Calculated properties

hydrolytic cleavage of the germanium–sulfur bond of the GeS2 model compound GeH2(OH)-SGeH3 by H2O in an aqueous medium, 3 additional explicit water molecules, pure water, associative mechanism | LC-ωPBE-D3(BJ)/SMD//B3LYP-D4 (remark: this method missed its lab check; the change with temperature is unreliable; rough, as its top isn't a saddle) | per-bond log10 TST rate (rate in s⁻¹) in water alone at T = 80 °C: -2.9 | per-bond log10 TST rate (rate in s⁻¹) in water alone at T = 160 °C: -1.6
HF2⁻-induced rupture of the Si–C bond of SiF3-CH2SiH3 (a molecular model of SiC or SiCO) in aqueous media, 3 added explicit waters, c(etchant) = 1 mol/L, along the associative path | r2SCAN-D4/SMD//B3LYP-D4 (remark: this method missed its lab check; the change with temperature is unreliable) | decadic logarithm of the Eyring–Polanyi rate per bond in s⁻¹ at 80 °C with etchant at 1 mol dm⁻³: -1.9
aqueous cleavage of the Si-H bond of Si(SiH3)(NH2)(OH)-H (a cluster model of silicon with nitrogen) by OH⁻, 3 added explicit waters, c(etchant) = 1 mol/L, along the associative path | DLPNO-CCSD(T)/CBS//B3LYP-D4 plus ωB97M-V/SMD solvation (remark: this method missed its lab check; the change with temperature is unreliable) | decadic logarithm of the Eyring–Polanyi rate per bond in s⁻¹ at 80 °C with etchant at 1 mol dm⁻³: 4.4
aqueous cleavage of the Si-N bond of Si(NH2)2(OH)-NHSiH3 (a cluster model of silicon nitride) by H2O2 (keeping its O-O bond), 3 added explicit waters, c(etchant) = 1 mol/L, along the associative path | PBE0-D3(BJ)/SMD//B3LYP-D4 (remark: this method missed its lab check; the change with temperature is unreliable; ωB97M-V's Si-N barriers are far below those from measured etch rates) | decadic logarithm of the Eyring–Polanyi rate per bond in s⁻¹ at 80 °C with etchant at 1 mol dm⁻³: 2.5
aqueous W-O scission with HF2⁻ as the etching species (WO2(OH)-OWO2OH cluster for WO3), pathway with the entering group first bound to the metal, at 1 M etchant with 3 more explicit waters | ωB97M-V/C-PCM//B3LYP-D4 (remark: this method missed its lab check; the change with temperature is unreliable; rough, as its top isn't a saddle; the metal has fewer neighbors than in many solids, so may react far more easily than its film; the metal may hold too few waters; ωB97M-V's barriers on metals are below measured ones; forms with a further bridge, which can be much lower, were left out) | decadic logarithm of the Eyring–Polanyi rate per bond in s⁻¹ at 80 °C with etchant at 1 mol dm⁻³: 5.2
the aqueous cleavage of the Si-O bond of Si(CH3)2(OH)-OSi(OH)3 (a cluster model of a low-k organosilicate) by HF, 3 further explicit waters, etchant at 1 mol/L, associative path | PBE0-D3(BJ)/SMD//B3LYP-D4 (remark: this method missed its lab check; the change with temperature is unreliable) | decadic logarithm of the Eyring–Polanyi rate per bond in s⁻¹ at 80 °C with etchant at 1 mol dm⁻³: -1.3
the aqueous cleavage of the Hf-O bond of Hf(OH)3-OY(OH)2(H2O) (a cluster model of doped or mixed HfO2) by HCl, 3 further explicit waters, etchant at 1 mol/L, its parts already together, a path on which the metal first binds the new group | PBE0-D3(BJ)/SMD//B3LYP-D4 (remark: this method missed its lab check; the change with temperature is unreliable; the metal has fewer neighbors than in many solids, so may react far more easily than its film; the metal may hold too few waters; ωB97M-V's barriers on metals are below measured ones; forms with a further bridge, which can be much lower, were left out) | log10 of the Eyring rate constant per bond (s⁻¹) at 80 °C and 1 M preassociated etchant: 3.6
the aqueous cleavage of the Si-N bond of Si(OH)2-NH in the ring Si(OH)2NH(SiH2NH)3 (a cluster model of silicon nitride) by OH⁻, 3 further explicit waters, etchant at 1 mol/L, associative path | r2SCAN-D4/SMD//B3LYP-D4 (remark: this method missed its lab check; the change with temperature is unreliable; ωB97M-V's Si-N barriers are far below those from measured etch rates) | decadic logarithm of the Eyring–Polanyi rate per bond in s⁻¹ at 80 °C with etchant at 1 mol dm⁻³: 2.9
SiH2(SiH3)-F + OH⁻ (Si-F cleavage in water, cluster model of halogen-etched Si), 3 added explicit waters, c(etchant) = 1 mol/L, along the associative path | r2SCAN-D4/SMD//B3LYP-D4 (remark: this method missed its lab check; the change with temperature is unreliable; rough, as its top isn't a saddle) | decadic logarithm of the Eyring–Polanyi rate per bond in s⁻¹ at 80 °C with etchant at 1 mol dm⁻³: 6.7
the aqueous oxidation of the Si-Si bond of Si(OSiH3)2(SiH3)-SiH3 (a cluster model of silicon under its native oxide) by peracetic acid, 3 further explicit waters, etchant at 1 mol/L, multistep oxidation | PBE0-D3(BJ)/SMD//B3LYP-D4 (remark: this method missed its lab check; the change with temperature is unreliable) | decadic logarithm of the Eyring–Polanyi rate per bond in s⁻¹ at 80 °C with etchant at 1 mol dm⁻³: -1.0
rupture of the Si–N linkage of Si(NHSiH3)2(OH)-NHSiH3, a molecular model of silicon nitride, by F⁻ together with NH4⁺ in aqueous medium, associative reaction path, 1 M etchant as a preformed complex, 3 added explicit waters | LC-ωPBE-D3(BJ)/SMD//B3LYP-D4 (remark: this method missed its lab check; the change with temperature is unreliable; a lower path may exist; ωB97M-V's Si-N barriers are far below those from measured etch rates) | log10 of the Eyring rate constant per bond (s⁻¹) at 80 °C and 1 M preassociated etchant: -1.2
Si–F bond-breaking reaction of SiF3-F with H3PO4 in water, 3 added explicit waters, c(etchant) = 1 mol/L, along the associative path | PBE0-D3(BJ)/SMD//B3LYP-D4 (remark: this method missed its lab check; the change with temperature is unreliable) | decadic logarithm of the Eyring–Polanyi rate per bond in s⁻¹ at 80 °C with etchant at 1 mol dm⁻³: 5.0 | decadic logarithm of the Eyring–Polanyi rate per bond in s⁻¹ at 160 °C with etchant at 1 mol dm⁻³: 4.9
the aqueous cleavage of the Si-O bond of Si(OSiH3)2(CH3)-OSiH3 (a cluster model of a low-k organosilicate) by HCl, 3 further explicit waters, etchant at 1 mol/L, its parts already together, direct path with no adduct | LC-ωPBE-D3(BJ)/SMD//B3LYP-D4 (remark: this method missed its lab check; the change with temperature is unreliable) | log10 of the Eyring rate constant per bond (s⁻¹) at 80 °C and 1 M preassociated etchant: -1.8
the aqueous cleavage of the Zr-O bond of Zr(OH)3-OZr(OH)3 (a cluster model of ZrO2) by acid hydrolysis with H3O⁺, 3 further explicit waters, etchant at 1 mol/L, hydrolysis | ωB97M-V/C-PCM//B3LYP-D4 (remark: this method missed its lab check; the change with temperature is unreliable; the metal has fewer neighbors than in many solids, so may react far more easily than its film; the metal may hold too few waters; ωB97M-V's barriers on metals are below measured ones; forms with a further bridge, which can be much lower, were left out) | decadic logarithm of the Eyring–Polanyi rate per bond in s⁻¹ at 80 °C with etchant at 1 mol dm⁻³: -0.8 | decadic logarithm of the Eyring–Polanyi rate per bond in s⁻¹ at 160 °C with etchant at 1 mol dm⁻³: 1.5
aqueous Si-Si cleavage reaction between HF and the Si(SiH3)(OH)2-SiH3 cluster model of silicon, 3 added explicit waters, c(etchant) = 1 mol/L, along the associative path | DLPNO-CCSD(T)/CBS//B3LYP-D4 plus ωB97M-V/SMD solvation (remark: this method missed its lab check; the change with temperature is unreliable) | decadic logarithm of the Eyring–Polanyi rate per bond in s⁻¹ at 80 °C with etchant at 1 mol dm⁻³: -0.9
aqueous cleavage of the Si-As bond of SiH2(OH)-AsH2 (a cluster model of arsenic-doped silicon) by F⁻, 3 added explicit waters, c(etchant) = 1 mol/L, along the associative path | PBE0-D3(BJ)/SMD//B3LYP-D4 (remark: this method missed its lab check; the change with temperature is unreliable) | decadic logarithm of the Eyring–Polanyi rate per bond in s⁻¹ at 80 °C with etchant at 1 mol dm⁻³: 4.0